DFT results

Crystal  System  Theory  Remark  Solution energy relative to rock-salt SrO and monoclinic ZrO2 [eV per Sr]  Change in vacuum-level discontinuity on dopant incorporation (surface near the dopants minus remote surface) [eV]
a free-standing (001) film of 6 cation layers cut from monoclinic (P21/c) ZrO2  2×1 cell, bare, doped with 1 Sr for Zr and 1 O vacancy per 54 Å² cell, dopants in the second cation layer  PBEsol on r²SCAN+rVV10 geometries  not checked against measurements  0.276  -0.94